| Formula | Space group | Case | Theory | E_vac − E_CBM [eV] |
|---|---|---|---|---|
| Ba3GaSb3 | Pnma, orthorhombic | (010) facet, 2 Ba termination above 2 Sb, from the bulk band edges | HSE | 2.67 |
| C2H3ClCuN | Pnma, orthorhombic | (001) facet, CuH termination above N, from the bulk band edges | r2SCAN+rVV10 | 2.04 |
| ilmenite cadmium metastannate | R-3, rhombohedral | (01-12) facet, O termination above O and Cd, from the bulk band edges | r²SCAN | 5.01 |
| CaFe2(P2O7)2 | P-1 | (001) surface, ending in half a plane of CaFe over O, from the bulk band edges | HSE | 3.97 |
| LaP7 | P21/c, monoclinic | (011) facet, P (out of LaP2) termination above a half layer of P, 2 P, LaP (out of LaP2) and 2 P, from the bulk band edges | r²SCAN | 4.33 |
| Ca6NbO8 | Fm-3m, cubic | (100) facet, O termination above Ca4O2, from the bulk band edges | HSE | 0.69 |
| KNa2BN2 | I4/mmm | (101) surface, ending in half a plane of K over Na, from the bulk band edges | HSE | -0.64 |
| AgAlTeSe | I212121 | (011) surface, ending in Se over Al, from the bulk band edges | HSE | 4.08 |
| MgAlON | Pca21, orthorhombic | (110) facet, AlN termination above AlN, from the bulk band edges | HSE | 2.14 |
| C12H16AgBF4N4O2 | P-4 | (110) surface, ending in F over HF, AgB, F (out of HF) and N, from the bulk band edges | r2SCAN+rVV10 | 2.52 |
| C8H7CoN3O2S2 | P-1, triclinic | (011) facet, S termination above C, from the bulk band edges | HSE | 3.15 |
| NiSi64 | P-43m, cubic | (100) facet, 8 Si termination above 8 Si, 8 Si, 8 Si, 8 Si, 8 Si and 8 Si, from the bulk band edges | HSE | 4.38 |
| Ga-1212 (Sr2YCu2GaO7) | - | (411) facet, O termination above O (out of Cu2O5) and Sr, from the bulk band edges | r²SCAN | 4.02 |
| KAl2Br7 | P21/c | (001) surface, ending in Br (out of KBr3) over AlBr, Br, KBr2 (out of KBr3) and Br, from the bulk band edges | r2SCAN+rVV10 | 2.85 |
| Ca2LaSbO6 | P21/c, monoclinic | (001) facet, O termination above O and LaSb, from the bulk band edges | HSE | 0.84 |
| AlGeO3 | P-31m | (0001) surface, ending in Ge over 3 O, from the bulk band edges | HSE | 1.80 |
| InGa3N4 | Cm | (010) surface, ending in InGa3N4 over InGa3N4, from the bulk band edges | r²SCAN | 4.18 |
| Rb2Ag(SCN)3 | P21/c, monoclinic | (110) facet, a half layer of Ag termination above Ag, from the bulk band edges | r²SCAN | 2.01 |
| AgIn2AsS2 | I-4m2, tetragonal | (116) facet, AgIn2AsS2 termination above AgIn2AsS2, from the bulk band edges | r2SCAN+rVV10 | 5.17 |
| Ni3Sn(PO4)4 | Pm, monoclinic | (10-1) facet, a half layer of O termination above 2 O and O, from the bulk band edges | HSE | 6.22 |
| LiNbO3-type magnesium metastannate | - | (11-20) facet, O termination above 2 O, from the bulk band edges | HSE | 4.90 |
| Gd4GeO8 | Pnma, orthorhombic | (010) facet, a half layer of O termination above a half layer of Gd, a half layer of Gd, a half layer of O and O, from the bulk band edges | r²SCAN | 1.02 |
| BaMgMnF7 | P21/c, monoclinic | (12-1) facet, 4 F termination above F, from the bulk band edges | r2SCAN+U | 5.47 |
| La2MgO4 | I4/mmm | (101) surface, ending in MgO over O, from the bulk band edges | r²SCAN | 2.40 |
| ordered In0.75Al0.25Sb | I-42m, tetragonal | (001) facet, a half layer of In termination above 2 Sb, from the bulk band edges | r2SCAN+rVV10 | 3.98 |
| ordered ZnSe0.75S0.25 | P-43m, cubic | (110) facet, Zn2Se2 termination above Zn2SeS, from the bulk band edges | r²SCAN | 4.05 |
| lithium niobate-type magnesium titanate | - | (11-20) facet, O termination above O and O, from the bulk band edges | r²SCAN | 3.76 |
| ordered Mg0.25Cd0.75Te | P-43m, cubic | (100) facet, a half layer of Cd termination above 2 Te, from the bulk band edges | HSE | 3.75 |
| SrIr2P2 | P3221, trigonal | (10-10) facet, P termination above IrP, from the bulk band edges | HSE | 4.08 |
| Nb2Te3O11 | P21212, orthorhombic | (011) facet, O (out of TeO2) termination above O, O, Te, O, TeO (out of TeO2) and O, from the bulk band edges | HSE | 4.08 |
| TaRuAs | F-43m, cubic | (110) facet, TaRuAs termination above TaRuAs, from the bulk band edges | r²SCAN | 3.39 |
| RbCrV2O7 | P2/c, monoclinic | (100) facet, a half layer of Rb termination above O, from the bulk band edges | r2SCAN+U | 2.08 |